First-principles data

SCAN gives Sc₆P₃Sb₂Bi (C2/m) a computed Eg of 0.00 eV. HSE gives a (100)-oriented film of Pt₅Rh (thickness ≈ 10 Å) a computed Eg of 0.00 eV. HSE predicts that In₄Pt₃Pd (Im-3m) has a computed Eg of 0.00 eV. LDA (VWN) gives LiK₅SbAs (R3m) a computed Eg of 0.44 eV. HSE predicts that Zn₄CdSeTe₄(11-20) (R3m) (6.4 Å thick film) has a computed Eg of 2.54 eV. HSE gives a 2D form of Bi₂CaO₄ (R-3m) (1-layer) a computed Eg of 3.87 eV. HSE12s gives CaSrSi(110) (F-43m) (12.9 Å thick film) a computed Eg of 0.56 eV. GGA-PBEsol gives Ga₂IrO₆(001) (Pnnm) (12.5 Å thick film) a computed Eg of 0.00 eV. HSE predicts that Sn₃InLa₃ (C2/m) has a computed Eg of 0.00 eV. HSEsol predicts that Ta4NbAu (Amm2) has a computed Eg of 0.00 eV. HSE predicts that CuNi₃Co₃ (P6₃/m) has a computed Eg of 0.00 eV. HISS gives the (11-20) surface of Ag2CuAl2 (R3m) (8.6 Å film) a computed Eg of 0.00 eV.